crystal  symmetry  case  theory  calculated bandgap energy [eV]  observed
hexagonal ZnCsP  P63/mmc  -  r²SCAN+rVV10  0.62  -
monoclinic TiHfO4  P2/c  spin polarization neglected  DFT-r2SCAN  3.65  TiHfO4 (orthorhombic, Pbcn): optical gap = 3.42 eV (film, annealed, indirect allowed transition, XPS Hf:Ti 0.38:0.62, optical absorption)
tetragonal Sb2OS2  P4/nmm  -  HSE06+D3  0.40  -
rhombohedral ZrBa4O6  R-3c  -  G0W0 with spin-orbit coupling  4.99  -
Zr4RhAg  P4/mmm  -  DFT-r2SCAN  0.00  -
tetragonal Au2CuAsTe4  I-42m  -  r²SCAN+rVV10  0.00  -
Gd3AuO6  P-1  -  DFT-HSE06  3.51  -
tetragonal SnZn2S4  I-4  -  DFT-HSE06  2.63  -